We ran DFT (r2SCAN) on Ag16 Ge7 Hg8 S32 W1 (P1, No. 1) (remark: the magnetic order is undecided) and found that its maximum on-site magnetic moment is 0.82 μB, its spontaneous magnetization is 0.02 T and its energy advantage of parallel spin alignment over the best alternative arrangement is 0.0 meV per magnetic atom.
When Cu3 In1 O6 (Cmmm, No. 65) is calculated with r2SCAN+rVV10, the maximum on-site magnetic moment is 0.92 μB, the spontaneous magnetization is 0.00 T and the energy advantage of parallel spin alignment over the best alternative arrangement is -52 meV per magnetic atom.
When Co2 Cu1 Li2 O6 (C2/m, No. 12) is calculated with DFT (r2SCAN) (remark: the magnetic order is undecided), the maximum on-site magnetic moment is 0.96 μB, the spontaneous magnetization is 0.00 T, the absolute value of the spin polarization at EF is 0.00 % and the energy advantage of parallel spin alignment over the best alternative arrangement is -2 meV per magnetic atom.
When Ac2 In1 Zn1 (Fm-3m, No. 225) is calculated with DFT (r2SCAN) (remark: the magnetic order is undecided), the maximum on-site magnetic moment is 0.08 μB, the spontaneous magnetization is 0.04 T, the absolute value of the spin polarization at EF is 1 % and the energy advantage of parallel spin alignment over the best alternative arrangement is 1 meV per magnetic atom.